Calculated properties

ZrPt3Se5Te3 [P3m1] was studied in rev-vdW-DF2, where its heat of formation equals -0.5 eV/atom.

ZrVSnSe6 [P3m1] was studied in r2SCAN+rVV10, where its magnetic moment per atom equals 0.1 μB per atom.